Calculated properties

Q: What does PBE0-D3(BJ)/SMD//B3LYP-D4 give for the Si-H bond of Si(OH)₃-H broken by aqueous HF₂⁻ in the presence of NH₄⁺ (3 further explicit waters, etchant at 1 mol/L, its parts already together, associative path) (remark: this method missed its lab check)?
A: The Gibbs energy of the reactant complex relative to the separated reactants (25 °C) is 2.1 kJ/mol, the Gibbs energy of the first transition state relative to the separated reactants (Si-F forms, 25 °C) is 53.0 kJ/mol, the Gibbs energy of the intermediate relative to the separated reactants (adduct, 25 °C) is 27.7 kJ/mol, the Gibbs energy of the second transition state relative to the separated reactants (Si-H breaks and H transfer, 25 °C) is 56.7 kJ/mol and the Gibbs energy of the product complex relative to the separated reactants (25 °C) is -76.7 kJ/mol.

Q: What does r2SCAN+rVV10 give for a three-coordinate Ge site (all three neighbors Si) close to the interface in SiO₂-covered unstrained Si₀.₇₅Ge₀.₂₅(001) (0.5 Å into the Si0.75Ge0.25 from interface 2, total charge 0, reaction: Ge• + HF → Ge-F + H) (remark: one path at one site in one model; not checked against measurements)?
A: The energy of the initial state relative to the neutral dangling bond alone and HF in the gas is -0.40 eV, the energy of the transition state relative to the neutral dangling bond alone and HF in the gas is 1.51 eV, the energy of the final state relative to the neutral dangling bond alone and HF in the gas is 1.14 eV and the reaction energy from separated reactants to separated products is 1.26 eV.

Task: estimate the HSE06 ΔSCF on r2SCAN geometries result for a Ga-on-Sb antisite in GaSb (charge -2, atom: Sb with 4 Ga at 2.64 to 2.69 Å, 4.3 Å from the defect) (remark: such values missed their lab check, which had only other elements; one k-point can split like atoms by about 0.3 eV).
Answer: core-level Sb 3d binding-energy shift (relative to the perfect crystal) -0.46 eV

Task: estimate the rev-vdW-DF2 result for the band of the Hf-O stretch of O bonded to Hf and Ta (mixed with the antisymmetric Hf-O stretch of O bonded to three Hf and Ta; one mode per cell) at the reacting site after the step O-H* + TaCl5 → O-TaCl4* + HCl on hydroxylated monoclinic HfO2(-111), with 2.3 terminal OH and 2.3 bridging OH per nm² (1.3 nm² cell) (remark: the product may have lower forms).
Answer: mean length of the stretching bonds 2.120 Å

Task: estimate the one-shot HSE06 on r2SCAN+rVV10 orbitals and geometries result for an unsupported 8-cation-layer (101) slab cleaved from ferroelectric o-ZrO₂ (Pca21) (polar axis c, with 1 HF taken up on each face per 37 Å² cell) (remark: not checked against measurements; it may have no barrier to the lower form; sensitive to the arrangement of H; only metastable; the k-mesh can miss a band edge).
Answer: ionisation energy (polarization's positive face) 6.54 eV, ionisation energy (polarization's negative face) 8.49 eV, electron affinity (polarization's positive face) 2.18 eV, electron affinity (polarization's negative face) 4.13 eV and calculated band gap (counting any surface states) 4.36 eV

Q: What does binary-encounter-Bethe (BEB) theory on G0W0 levels//ωB97X-D3(BJ) give for gaseous Hf(NH2)3 (name: triamidohafnium) (remark: not checked against measurements)?
A: The total electron-impact ionization cross section at 8 eV is 0.695 Å², the total electron-impact ionization cross section at 10 eV is 1.37 Å², the total electron-impact ionization cross section at 12 eV is 2.56 Å², the total electron-impact ionization cross section at 15 eV is 4.46 Å², the total electron-impact ionization cross section at 20 eV is 7.51 Å² and the total electron-impact ionization cross section at 30 eV is 11.3 Å².

Task: estimate the DD-r2SCAN + one-dimensional multiphonon theory with HSE06 coupling result for B on Si's site next to Si on N's site in beta-Si3N4 [P63/m] (on the N site with 3 Si neighbours at a mean 1.73 Å, net spin 0 μB at charge 0 and 1 μB at charge -1) (remark: the same atoms are lower as another defect; one charge is never the lowest (negative U); from an extrapolated curve; such values missed their lab check badly, and real capture can be far faster).
Answer: direct multiphonon capture cross-section at 300 K (electron capture at charge 0) 3.2e-15 cm²

Q: What does LAK ΔSCF on r2SCAN geometries give for an O atom (neighbours Ga at 1.86 Å (which has 4 O), Zn at 2.07 Å (5 O), Zn at 2.09 Å (4 O), In at 2.25 Å (5 O)) in amorphous phase of In-Ga-Zn-O with 1:1:4 cation stoichiometry (defect-free, quenched sample 5) (remark: not checked against measurements; a learned potential made the glass)?
A: The core-level O 1s binding-energy shift (relative to its element's mean in the defect-free film) is -0.11 eV.

Q: What does HISS give for oxygen vacancy with incorporated nitrogen near the interface between amorphous HfO₂ and the amorphous SiO₂ beneath it (2.0 Å into the amorphous HfO2 from interface 1) (remark: one site in one model; shallow levels aren't counted; the passivant doesn't stay bonded at the defect; the defect moves or rebonds away from this site; a nearby site is lower; a lower state of another sort isn't counted; includes a wider rearrangement of the stack; a more oxidized form may be more stable)?
A: The stable charge with the Fermi level at the VBM of amorphous HfO2 is 5 e and the stable charge with the Fermi level at the CBM of amorphous HfO2 is -1 e.

Q: What does PW6B95-D3(BJ)//ωB97X-D3(BJ) give for the gas-phase ligand exchange PtH(CH3)(CO)2 + SiH4 → PtH2(CO)2 + SiH3CH3 (remark: not checked against measurements; DFT didn't confirm the whole path)?
A: The transition-state enthalpy at 298 K (relative to the separated reactants, singlet path, step 1 of 2) is 73.3 kJ/mol.

Q: What does r2SCAN ΔSCF on r2SCAN+rVV10 geometries give for a C atom (bonded to H and 2 C; 2.4 Å above the adsorbate-free surface's top heavy atom; one of 2 alike) of intact adsorbed pyridine on hydroxylated α-Al₂O₃(11̄02) (4.1 terminal OH/nm², 4.1 bridging OH/nm²) (coverage 0.82 per nm²)?
A: The core-level C 1s binding energy (from the vacuum level of the adsorbate-free surface, calibrated to one measured line) is 290.10 eV.

Q: What does r2SCAN+rVV10 give for polar orthorhombic (Pca21) HfO2 with Sr on 3.12% of the cation sites and Ta on 6.25% of the cation sites (stress-free, one quasi-random Hf29Ta2SrO64 cell)?
A: The mean Bader charge of Ta is 3.04 e, the mean Bader charge of Hf is 2.73 e, the mean Bader charge of Sr is 1.59 e and the mean Bader charge of O is -1.36 e.

Task: estimate the RPBE result for V diffusion along the Σ7 (21-30)[0001] symmetric tilt grain boundary in hcp Ru (remark: the same calculation in r2SCAN missed its lab check).
Answer: migration barrier of the pair of substitutional V and a vacancy on Ru sites (along [0001]) 1.33 eV, migration barrier of the pair of substitutional V and a vacancy on Ru sites (along [4-510]) 2.14 eV and migration barrier of the V interstitial or interstitialcy (along [0001]) 0.90 eV

Q: What does DFT-HSE06 give for Al on the Ga site adjacent to Mg on the Ga site in β-Ga₂O₃ (in its lowest form at each charge) (remark: the supercell may bias an open shell's anisotropy; not checked against measurements)?
A: The transition level above the valence band top at a hydrostatic volume change of -1.5% (+1/0) is 0.496 eV, the transition level above the valence band top at a hydrostatic volume change of +1.5% (+1/0) is 0.539 eV, the transition level above the valence band top at -2% biaxial strain in the (001) plane (+1/0) is 0.498 eV, the transition level above the valence band top at +2% biaxial strain in the (001) plane (+1/0) is 0.436 eV, the transition level above the valence band top at -1% strain under uniaxial stress along [100] (+1/0) is 0.521 eV and the transition level above the valence band top at +1% strain under uniaxial stress along [100] (+1/0) is 0.510 eV.

Task: estimate the DFT-HSE06 result for Mo on Ti's site in tetragonal SrTiO3 [I4/mcm] (charge 0, spin 1, about C4h symmetry, nucleus: Ti with 6 O at 1.88 to 1.99 Å, 3.9 Å from the atom with the most spin, mean of 2 alike) (remark: not checked against measurements; some of the distortion may be the host's own).
Answer: quadrupole coupling eQVzz/h of ⁴⁷Ti -11.2 MHz and field-gradient asymmetry η 0.00

Task: estimate the DFT-HSE06 result for an O vacancy near the interface of amorphous ZrO2 on amorphous SiO2 (2.7 Å into the amorphous SiO2 from interface 2, at a site bonded to 2 Si) (remark: one site in one model; this method missed its lab check).
Answer: isotropic Si-29 hyperfine coupling of the atom with the most spin (charge state +1) -1120.5 MHz

Task: estimate the HSE06 ΔSCF result for an O atom (bonded to 3 Al at 1.74 to 1.79 Å; 2.9 Å from the defect's centre; 1.2 Å into the amorphous Al2O3 from the interface at the N face (000-1) of Al0.25Ga0.75N) at an N dangling bond (backed by three Al) with S in place of the N (charge 0; 0.7 Å into the Al0.25Ga0.75N from the interface at the N face (000-1) of Al0.25Ga0.75N) in a stack of Al₂O₃/Al₀.₂₅Ga₀.₇₅N(0001) interface (remark: atoms' shifts narrowly missed their lab check; one small model of the interface; the glass has partly ordered).
Answer: core-level O 1s binding-energy shift (relative to the mean line inside the amorphous Al2O3 without the defect) 0.54 eV

Q: What does r2SCAN+rVV10 give for polar α-In₂Se₃-type monolayer In₂Te₃ covered with a monolayer of SnS₂ (2×2 on √3×√3 cells, rotated by 30°, the polar layer strained to fit) (remark: not checked against measurements)?
A: The biaxial strain of the α-In2Se3-type In2Te3 layer is -2.39 %, the magnitude of the electrostatic potential step across a lone α-In2Se3-type In2Te3 layer on this lattice is 1.033 V and the biaxial strain of the SnS2 layer is 0.00 %.

Task: estimate the DFT-r2SCAN result for an O atom (bonded to 4 In; 3.99 Å from the defect) at an O vacancy (charge 0; the missing O was bonded to 2 In and 1 Ga; nearest metals Ga at 1.6 Å, In at 1.9 Å, In at 2.6 Å, Ga at 3.1 Å and In at 3.6 Å) in amorphous In-Ga mixed oxide with a molar In-to-Ga ratio of 2:1 (remark: such values missed their lab check; a learned potential made the glass).
Answer: quadrupole coupling C_Q of ¹⁷O 3.02 MHz and field-gradient asymmetry η 0.39

Q: What does PBEsol (partly with r2SCAN force constants) + T-matrix and Boltzmann transport give for La on C's site in 4H-SiC [P63mc] (4H polytype, hexagonal (h) C site, charge +3, La relaxed off the site, no free-carrier scattering, 1e20 defects/cm³) (remark: the same calculation in r2SCAN missed its lab check on dopants that give free carriers; from a small supercell, whose images affect the defect strongly)?
A: The mean phonon-defect scattering rate from the mass change alone (2 THz) is 2.4 ns⁻¹, the mean phonon-defect scattering rate from the mass change alone (3 THz) is 23 ns⁻¹, the mean phonon-defect scattering rate from the mass change alone (4 THz) is 260 ns⁻¹, the mean phonon-defect scattering rate from the mass change alone (6 THz) is 160 ns⁻¹, the mean phonon-defect scattering rate from the mass change alone (8 THz) is 67 ns⁻¹ and the mean phonon-defect scattering rate from the mass change alone (12 THz) is 85 ns⁻¹.

Task: estimate the transition-state theory on r2SCAN+rVV10 with RPBE's prefactor result for an individual Au adatom at the Co(0001) B-step with triangular microfacets (remark: this method missed its lab check on barriers).
Answer: rate per path of hopping along the step's foot (25 °C) 2e+06 s⁻¹, rate per path of hopping along the step's foot (100 °C) 2.8e+07 s⁻¹, rate per path of hopping along the step's foot (250 °C) 5.8e+08 s⁻¹ and rate per path of hopping along the step's foot (400 °C) 3.1e+09 s⁻¹

Q: What does HISS give for the oxygen vacancy with added hydrogen near the interface between HfO₂ and (001) silicon (1.1 Å into the amorphous HfO2 from interface 1, the upper (001) face of Si against HfO2) (remark: one site in one model; not checked against measurements)?
A: The binding energy (positive if bound) relative to a free H atom (charge 0 before and after) is 1.54 eV, the binding energy (positive if bound) relative to a free H atom (Fermi level at the VBM of Si) is 3.36 eV and the binding energy (positive if bound) relative to a free H atom (Fermi level at mid-gap of Si) is 2.65 eV.

Q: What does HSE06-D3//r2SCAN+rVV10 give for SiF₄ on the (111) face of fluorinated bixbyite Y₂O₃ with 3.1 bridging F/nm² (coverage 0.52 per nm², intact) (remark: not checked against measurements)?
A: The adsorption energy (negative if bound) is -2.17 eV.

Q: What does ωB97X-D3(BJ) give for the gas-phase reaction ZrCl₄ + CH₃CH₂OH → Zr(CH₃CH₂O)Cl₃ + HCl?
A: The Zr-O distance (new bond in the first product) is 1.86 Å, the Zr-O Mayer bond order (new bond in the first product) is 1.08, the Hirshfeld charge on the Zr in the first product is 0.69 e, the H-Cl distance (new bond in the second product) is 1.28 Å and the H-Cl Mayer bond order (new bond in the second product) is 0.99.